Computed values

dipalladium silicide (space group I4/mmm, #139), Cd substitutional on Pd (Cd_Pd), +1.5% biaxial strain in the (001) plane, 1/16 doping / PET-MAD-S 1.6 (machine-learned potential) / substitution energy E_sub 2.14 eV
ordered Ge1.5Si1.5N4 (space group R-3m, #166), Sb substitutional on Si (Sb_Si), 1 of 6 replaced / WC (remark: doubtful: it includes the strain energy of another functional's geometry) / substitution energy E_sub 6.48 eV
B6Fe3Ni20 (space group Fm-3m, #225), Zn substitutional on Ni (Zn_Ni) (3-fold site), 1 of 20 replaced / DFT (PBE) / substitution energy E_sub 0.72 eV
BiKTe2 (space group R-3m, #166), As substitutional on Te (As_Te), -0.8% biaxial strain in the (0001) plane, 1/14 doping / r2SCAN meta-GGA (remark: doubtful: it includes the strain energy of another functional's geometry) / substitution energy E_sub 1.81 eV